We ran MS-PBEl on Fe3 P1 Pd1 (space group Pm3̄m, no. 221) and found that its N(E) within ~0.2 eV of EF is 1.120 states/eV per atom, its spin polarization near the Fermi level is -72.41 % and its largest atomic spin magnetic moment is 2.630 Bohr magnetons.

When K2CaSnGeS4 (space group Cm) is calculated with r2SCAN meta-GGA, the total (electronic + ionic) dielectric constant is 25.6.

When α-MgH2 (space group P42/mnm) is calculated with HSE06 hybrid DFT (remark: doubtful: it includes the strain energy of another functional's geometry), the heat of formation is -0.22 eV/atom. Experiment gives MgH2 (P42/mnm) a formation enthalpy of -74.5 kJ/mol (rutile type, 298 K).

We ran DFT (PBEsol) on TiAg3 (space group P63/mmc) (+2% biaxial strain in the (0001) plane, other dimensions held) and found that its magnetic moment is 0.25 Bohr magnetons per atom.

We ran r2SCAN meta-GGA on Mg5 S4 Se1 (space group C2/m, no. 12) and found that its atomic volume is 18.2 Å^3/atom.

We ran DFT-LDA on Br1 Ga1 H1 (space group Immm, no. 71) and found that its average high-frequency dielectric constant is 5.001 and its n_avg (long-wavelength limit, mean over directions) is 2.236.

We ran BEEF-vdW on Ba1 Ca1 F1 Sb1 (space group P4/nmm, no. 129) and found that its second-order elastic constant C33 is 35.78 GPa, its second-order elastic constant C44 is 12.70 GPa, its Voigt-Reuss-Hill Poisson ratio ν_VRH is 0.295, its longitudinal sound velocity vl (polycrystalline) is 3.328 km s⁻¹, its polycrystalline shear wave velocity is 1.793 km s⁻¹ and its θD^el is 189.9 K.

We ran HISS+SOC on KRbAl2S4 (space group Pm) and found that its calculated bandgap is 4.73 eV.

We ran r2SCAN meta-GGA on Ge1 I1 O6 Sc1 (space group P312, no. 149) and found that its reciprocal of the direction-averaged inverse hole effective mass is 0.612 mₑ.

When Al1 Au3 Sc4 (space group R3̄m, no. 166) (at 3 GPa) is calculated with DFT (PBEsol), the atomic volume is 18.5 Å^3/atom.

When Al4 Ir1 Rh2 (space group Cmmm, no. 65) is calculated with PET-OMat-S (machine-learned potential), the bulk modulus K is 163 GPa.

When Mg1 O6 Sn2 Zn1 (space group Imm2, no. 44) is calculated with MS1 (remark: doubtful), the reciprocal of the direction-averaged inverse hole effective mass is 1.421 mₑ.